{"compound": "extra Ag atom in FSG dielectric (SiOF) (7% F)", "system": "-1 charge state, Fermi level at the middle of the gap, averaged over supercells using the most stable site in each", "method": "DFT-r2SCAN", "remark": "not checked against measurements; the glass is a bond-switching model", "solution energy relative to bulk Ag [eV]": 4.67, "solution energy (atomic Ag reference) [eV]": 1.80}
{"compound": "grain boundary diffusion of F along the Σ5 (310)[001] symmetric tilt grain boundary in fcc Cu", "method": "DFT-PBEsol", "remark": "the same calculation in r2SCAN missed its lab check", "F_Cu–V_Cu pair migration barrier along [001] [eV]": 0.66, "F_Cu–V_Cu pair migration barrier along [1-30] [eV]": 0.86, "barrier to interstitial diffusion of F along [001] [eV]": 0.33, "barrier to interstitial diffusion of F along [1-30] [eV]": 0.88}
{"compound": "HZO (HfZrO4)", "space_group": "Pc", "system": "substitutional germanium on the hafnium site, spin-polarized, total moment 0 μB at charge state 0 and 1 μB at charge state -1", "method": "HISS", "remark": "one charge is never the lowest (negative U)", "offset ΔQ of the potential energy curve minima for charge states 0 and -1 [amu^½ Å]": 5.00, "largest atomic displacement between the 0 and -1 charge states [Å]": 0.67}
{"compound": "wurtzite GaN alloyed with Ca and Sn at 8.33% and 8.33% of the cation sites, respectively", "system": "0 GPa, one Ga40Ca4Sn4N48 quasirandom supercell, lowest of the unconstrained ferroelectric switching paths found, 48 formula units", "method": "DFT (LDA)", "remark": "not checked against measurements", "energy barrier to polarisation reversal, ΔE_b [meV per formula unit]": 97.8}